DFT results

Within ωB97M-V/SMD//B3LYP-D4, the third transition state in the aqueous cleavage of the Si-N bond of SiF3-N(SiH3)2 (a cluster model of silicon nitride) by H3PO4 (3 further explicit waters, etchant at 1 mol/L, associative path; at this point: Si-N breaks) is found to have a Si-N Wiberg bond order (bond to the leaving group) of 0.16, an intrinsic atomic orbital (IAO) charge on the Si center of 2.08 e and a leaving-nitrogen IAO charge of -1.17 e.

CH3C(CH2)NC(CH3)NC(CH3)CH3 adsorbed on Ni-terminated δ-Ni2Si(100) (axes b < a < c) was studied in r2SCAN+rVV10//rev-vdW-DF2 (remark: the same calculation in rev-vdW-DF2 missed its lab check on binding energies), where its harmonic free energy of adsorption at 10 Pa and 200 °C equals -1.69 eV, its harmonic free energy of adsorption at 10 Pa and 300 °C equals -1.35 eV and its harmonic free energy of adsorption at 10 Pa and 400 °C equals -1.01 eV.

A Ga atom (bonded to 4 O; 3.72 Å from the defect) at interstitial H (charge +1; as a hydroxyl; nearest metals Zn at 2.5 Å, Zn at 2.5 Å, In at 2.8 Å, Zn at 3.4 Å and In at 3.5 Å) in amorphous InGaZnO4 of low density (5.53 g/cm³) was studied in LAK on r2SCAN geometries (remark: such values missed their lab check; a learned potential made the glass), where its gallium-71 quadrupolar coupling C_Q equals 19.8 MHz.

Within rev-vdW-DF2//r2SCAN+rVV10, the removal of one surface atom as ZnF2(g) on wurtzite ZnO(0001) hydroxylated with 5.6 bridging OH per nm², after adsorption of 5.5 HF per nm² (surface area of 1.08 nm² per cell) (remark: not checked against measurements; a rebuilt layer, which a real surface needn't reach; an upper bound; the polar slab has an unscreened field) is found to have a removal energy at the easiest site found, with any ligands taken from the surface of 3.82 eV.